{"formula": "alpha-Al2O3", "sg": "R-3c", "case": "Se on O's site, charge +1, spin 1/2, about C2 symmetry, nucleus: O with 4 Al at 1.83 to 2.11 Å, 2.77 Å from the atom with the most spin, mean of 2 alike", "xc": "DD-PBE0 on HSE06 geometries", "remark": "this charge is never the stable one", "isotropic ¹⁷O hyperfine coupling a [MHz]": -6.11, "axial ¹⁷O hyperfine coupling b (A∥ = a + 2b) [MHz]": -2.57, "quadrupole coupling eQVzz/h of ¹⁷O [MHz]": 2.46, "net spin on the atom (in its Voronoi cell) [electrons]": 0.013}
{"formula": "monoclinic zirconium dioxide", "case": "Ti_Zr-Ga_Zr, charge 0, spin 1/2, about C1 symmetry, nucleus: O with 1 Ga at 1.99 Å and 3 Zr at 2.22 to 2.40 Å, 2.59 Å from the atom with the most spin", "xc": "PBEsol on HSE06 geometries", "remark": "a lower, rearranged state exists", "isotropic ¹⁷O hyperfine coupling a [MHz]": -5.88, "axial ¹⁷O hyperfine coupling b (A∥ = a + 2b) [MHz]": -11.4, "quadrupole coupling eQVzz/h of ¹⁷O [MHz]": -2.59, "net spin on the atom (in its Voronoi cell) [electrons]": 0.071}
{"formula": "polar orthorhombic hafnia", "sg": "Pca21, no. 29", "case": "H_i-Ti_Hf, charge +2, spin 1/2, about C1 symmetry, nucleus: O with 1 Ti at 2.07 Å, 2 Hf at 2.16 to 2.31 Å and 1 O at 2.23 Å, with the most spin", "xc": "DD-PBE0 on HSE06 geometries", "remark": "the electron may be partly the host's own", "isotropic ¹⁷O hyperfine coupling a [MHz]": -57.3, "axial ¹⁷O hyperfine coupling b (A∥ = a + 2b) [MHz]": -82.5, "quadrupole coupling eQVzz/h of ¹⁷O [MHz]": -7.25, "net spin on the atom (in its Voronoi cell) [electrons]": 0.520}